Crystal, Case, Functional, Remark, Elastic constant C44 [GPa], Elastic constant C55 [GPa], Elastic constant C66 [GPa]
Ce-doped polar orthorhombic Hf0.5Zr0.5O2 (Pca2₁) with Ce on 6.25% of cation sites, "(111) layer strained biaxially by -1%, random alloy modelled by a single Hf15Zr15Ce2O64 SQS, no domain walls, long axis as 1 and polarization direction as 3, fluorite taken as the nonpolar reference", DFT (r2SCAN), not checked against measurements, 89, 88, 126